{"formula": "W3Re2B4C3", "sg": "P3m1", "xc": "r2SCAN", "shear modulus of elasticity [GPa]": 294.2, "elastic modulus [GPa]": 701}
{"formula": "FeRhGa2", "sg": "Fm-3m", "xc": "PBEsol", "shear modulus of elasticity [GPa]": 95, "elastic modulus [GPa]": 247}
{"formula": "B2S", "sg": "I41/amd", "xc": "r2SCAN", "shear modulus of elasticity [GPa]": 186, "elastic modulus [GPa]": 404}
{"formula": "KBaNbMoO6", "sg": "P-43m", "xc": "r2SCAN", "shear modulus of elasticity [GPa]": 113, "elastic modulus [GPa]": 281}
{"formula": "MnFePd2", "sg": "P4/mmm", "xc": "r2SCAN", "shear modulus of elasticity [GPa]": 65, "elastic modulus [GPa]": 170}
{"formula": "manganese aluminum", "sg": "P42/mmc", "xc": "r2SCAN", "shear modulus of elasticity [GPa]": 66, "elastic modulus [GPa]": 165}
{"formula": "TlPb2SbO4", "sg": "Pmn21", "xc": "r²SCAN+rVV10", "shear modulus of elasticity [GPa]": 13, "elastic modulus [GPa]": 33}
{"formula": "gamma-lithium metaborate", "xc": "r2SCAN", "shear modulus of elasticity [GPa]": 121, "elastic modulus [GPa]": 293}
{"formula": "YMn3Au2", "sg": "P6/mmm", "xc": "r2SCAN", "shear modulus of elasticity [GPa]": 48, "elastic modulus [GPa]": 123}
{"formula": "Cd2TeSe", "sg": "Pna21", "xc": "r²SCAN+rVV10", "shear modulus of elasticity [GPa]": 14, "elastic modulus [GPa]": 37}
{"formula": "Sc6Zr3Ru4Cd2Zn3", "sg": "P-3m1", "xc": "r²SCAN+rVV10", "shear modulus of elasticity [GPa]": 56, "elastic modulus [GPa]": 144}
{"formula": "SbAs", "sg": "Pmna", "xc": "r²SCAN+rVV10", "shear modulus of elasticity [GPa]": 14, "elastic modulus [GPa]": 35}